Calculated properties

crystal; symmetry; system; theory; remark; result
RbCaF3; P4/mbm, tetragonal; -; DFT-PBEsol; -; electron effective mass m* 0.50 m_0
Sc3In2Al; P4/mmm, tetragonal; -; DFT-HSE06; -; DOS within ~0.4 eV of EF 0.586 states/eV per atom
NbRu2RhAl2; P4mm, tetragonal; -; DFT (LDA); -; DOS within ~0.4 eV of EF 0.510 states/eV per atom
U2Ir2Sn (100) surface; P4/mbm, tetragonal; 11.4 Å film; BEEF-vdW; doubtful: it includes the strain energy of another functional's geometry; specific surface energy 1.64 J/m^2
InGa3N3As; Cm; (010) surface, 5.2 Å film; DFT-HSE06; -; calculated band gap Eg 1.34 eV
CaMnF6; C2/m, monoclinic; -; HSEsol; doubtful; electron effective mass m* 2.32 m_0
Sn2GeSi; P6_3mc, hexagonal; Bi substituting for Sn (BiSn) (next to 1 Ge and 3 Sn), 1 in 16; BLYP; -; DOS within ~0.4 eV of EF 0.259 states/eV per atom
CaPd6In6; C2/m; neutral In-on-Pd antisite (site 1 of 2), 26-atom cell, from the pure elements; PET-OMat-S (machine-learned potential); -; formation energy E_f 0.90 eV
La4SbAs2Te; P2/m, monoclinic; Br substituting for Te (BrTe), 1 in 4; r²SCAN+D4+SOC; -; DOS within ~0.4 eV of EF 0.343 states/eV per atom
MoMnNi14; P4/mmm, tetragonal; neutral Mn-on-Ni antisite (MnNi) (site 5 of 5), 32-atom cell; DFT-r2SCAN; -; "mean outward relaxation of the nearest neighbours around the defect 0.022 Å; largest displacement magnitude among host-lattice atoms 0.057 Å"
K2PtTe2; Immm, orthorhombic; -; DFT-PBEsol; -; hole conductivity effective mass (directional harmonic mean) 1.361 m_0
GeSSe; Pmm2, orthorhombic; 2D slab, 3 layers; MS1; doubtful: the smearing may have much effect on the result; calculated band gap Eg 0.20 eV
Sr4Fe4O11; Cmmm, orthorhombic; Se substituting for O (SeO) (site 2 of 3), 1 in 22; DFT-r2SCAN; not the ground state; substitution energy E_sub 4.95 eV
BaCa2RuFe2O9; P3m1; -; OFR2; doubtful: it includes the strain energy of another functional's geometry; E_form -2.01 eV atom⁻¹
Cd3HgS3Se; Cm; In substituting for Hg, 1 in 4; MACE-MPA-0 (machine-learned potential); -; substitution energy E_sub -0.70 eV
AuNiSb; F-43m, cubic; neutral interstitial B (B_{i}), 24-atom cell, from the pure elements; r²SCAN+SOC; -; formation energy E_f 1.98 eV
Ba3W2O9; R-3m, rhombohedral; Ca substituting for Ba (CaBa) (site 1 of 2), 1 in 12; r²SCAN+SOC; -; substitution energy E_sub 0.50 eV
Mg5Zn3O8; Pm, monoclinic; -; DFT (LDA); doubtful: it includes the strain energy of another functional's geometry; E_form -2.51 eV atom⁻¹
CsScS2 (11-20) surface; P6_3/mmc, hexagonal; 3.8 Å film; DFT-r2SCAN; -; specific surface energy 0.25 J/m^2
alpha-PbO2; Pbcn; Se substituting for Pb, 1 in 8; r²SCAN+rVV10; -; substitution energy E_sub 1.91 eV
ZrTiNb2N4; P3m1, trigonal; -; MS-B86bl; doubtful: it includes the strain energy of another functional's geometry; E_form -1.28 eV atom⁻¹
perovskite ZnGeO3 (001) surface; Pnma, orthorhombic; 5.0 Å film; DFT (LDA); doubtful: it includes the strain energy of another functional's geometry; specific surface energy 1.63 J/m^2
HfTi7Mo6; Pm, monoclinic; -; DFT-r2SCAN; -; "Ti–neighbour distance averaged over the 8 closest atoms 2.773 Å; Hf–neighbour distance averaged over the 8 closest atoms 2.829 Å"
AgCd2InS4; I-42m, tetragonal; Pb substituting for In (PbIn), 1 in 5; DFT (LDA); doubtful: it includes the strain energy of another functional's geometry; substitution energy E_sub 1.42 eV
Zr3O; P6_322, hexagonal; H substituting for O (HO), 1 in 6; SevenNet-l3i5 (machine-learned potential); -; substitution energy E_sub 4.69 eV
CuBC4N4; P-43m; Pb substituting for Cu, 1 in 4; vdW-DF2; -; "total magnetic moment per cell 1 Bohr magnetons; max. atomic spin moment ms 0.527 Bohr magnetons"
Sn2SiGe2 (110) surface; C2/m, monoclinic; 9.7 Å film; DFT-HSE06; doubtful: it includes the strain energy of another functional's geometry; specific surface energy 0.51 J/m^2
Ag2MnAlS4; I-4, tetragonal; neutral Ag vacancy defect (VAg) (site 1 of 2), 32-atom cell, from the pure elements; DFT-PBEsol; -; formation energy E_f 0.84 eV
Ag2HgGeSOTe2; P1, triclinic; -; DFT-PBEsol; -; O–neighbour distance averaged over the 4 closest atoms 2.256 Å
Ti2Co3Ir; R-3m; -; MACE-MPA-0 (machine-learned potential); -; K0 212 GPa
MgLa2Al; P4/mmm, tetragonal; -; DFT-HSE06; -; DOS within ~0.4 eV of EF 0.629 states/eV per atom
CaLa2Au6; P6/mmm, hexagonal; -; r²SCAN+D4+SOC; -; DOS within ~0.4 eV of EF 0.584 states/eV per atom